Simulation summary

- protonolysis reaction SiH(CH3)3(g) + HCl(g) → SiHCl(CH3)2(g) + CH4(g): PW6B95-D3(BJ)//ωB97X-D3(BJ) 298 K reaction enthalpy -111.6 kJ/mol
- gas-phase reaction SiHMe3 + NH3 → SiMe3(NH2) + H2: ωB97M-V//PBE0-D3(BJ) ΔH_298K for the reaction -45.7 kJ/mol, Gibbs free energy change of the reaction at 298 K and 1 bar -40 kJ/mol, Gibbs free energy change of the reaction at 500 K and 1 bar -38 kJ/mol, Gibbs free energy change of the reaction at 700 K and 1 bar -37 kJ/mol
- the gas-phase ligand exchange InCp + AlCl3 → InCl + AlCpCl2: PBE0-D3(BJ)//ωB97X-D3(BJ) (remark: not checked against measurements) 298 K reaction enthalpy 16.8 kJ/mol
- the gas-phase reaction MoO2Br2 + cyclo[NHSiH2NHSiH2] → MoO2(cyclo[NSiH2NHSiH2])Br + HBr, second reactant: a molecular model of a silazane ring of two Si; surface modeled: silicon nitride: PBE0-D3(BJ)//ωB97X-D3(BJ) (remark: not checked against measurements; a structure keeps a stray imaginary mode) 298 K reaction enthalpy 16.3 kJ/mol
- gas-phase insertion reaction of SiH2 with Al(CH3)2Cl giving Al(SiH2Cl)(CH3)2: ωB97M-V//ωB97X-D3(BJ) 298 K reaction enthalpy -134.2 kJ/mol, Gibbs free energy of reaction at 100 °C and 1 bar -81.8 kJ/mol, Gibbs free energy of reaction at 200 °C and 1 bar -67.0 kJ/mol, Gibbs free energy of reaction at 300 °C and 1 bar -52.3 kJ/mol, Gibbs free energy of reaction at 400 °C and 1 bar -37.7 kJ/mol
- the gas-phase reaction Zr(iBu)(OMe)3 → ZrH(OMe)3 + Me2C=CH2: CCSD(T)//PBE0-D3(BJ) (remark: not checked against measurements) ΔH_298K for the reaction 101.4 kJ/mol
- gas-phase reaction Al(CH3CH(CH2)CH3)I2 → AlHI2 + CH3C(CH2)CH3: RPBE//PBE0-D3(BJ) (remark: the same calculation in ωB97M-V missed its lab check) ΔH_298K of reaction 77.4 kJ/mol
- gas-phase reaction MoH2Cp2 + Si(O)(OSiH3)2 → MoH(OSiH(OSiH3)2)Cp2, second reactant: a molecular model of a silanone, which is an Si=O; surface modeled: silica: PBE0-D3(BJ)//ωB97X-D3(BJ) (remark: not checked against measurements) 298 K reaction enthalpy -201.4 kJ/mol
- gas-phase reaction Ga(NMe2)3 + HF → GaF(NMe2)2 + HNMe2: ωB97M-V//PBE0-D3(BJ) (remark: not checked against measurements) ΔH_298K for the reaction -61.5 kJ/mol, Gibbs free energy change of the reaction at 298 K and 1 bar -74 kJ/mol, Gibbs free energy change of the reaction at 500 K and 1 bar -83 kJ/mol, Gibbs free energy change of the reaction at 700 K and 1 bar -91 kJ/mol
- gas-phase reaction cyclo[C(CH3)(SiH3)CHCHCHCH] → cyclo[CH(CH3)CHCHCHCH] + SiH2: ωB97M-V//PBE0-D3(BJ) (remark: not checked against measurements) ΔH_298K of reaction 238.4 kJ/mol
- the gas-phase reaction Co(Me-amd)2 → CoH(Me-amd) + CH3NC(CH3)NCH2, Me-amd: N,N'-dimethylacetamidinate: ωB97M(2)//PBE0-D3(BJ) (remark: not checked against measurements; a ground state's spin is unsure) ΔH_298K of reaction 268.3 kJ/mol
- homogeneous gas-phase silylation step Ir(CH2CHCH2)(CO)3 + Si2H6 → Ir(SiH3)(CO)3 + SiH3CH2CHCH2: r2SCAN-D4//ωB97X-D3(BJ) (remark: not checked against measurements) 298 K reaction enthalpy -15.0 kJ/mol